Calculated properties

Compound	System	Method	Remark	Result
bare Si(100) p(2x2) slab with tilted dimers	one impact of a neutral 5 eV H atom, incident along the normal, on a line that passes 1.79 Å from Si at the top and 0.84 Å from Si 1.4 Å below the top, slab at 0 K, at the moment of the greatest force on the projectile	DFT (r2SCAN)	not checked against measurements; one trajectory, not a mean	potential energy (relative to the slab at rest and the projectile far away) 4.51 eV
Ir(NH2)⁻ formation by electron attachment to gas-phase IrF(NH2) with loss of a neutral fluorine atom	-	r2SCAN-D4//ωB97X-D3(BJ)	not checked against measurements; a ground state's spin is unsure	thermochemical threshold energy at 0 K 3.96 eV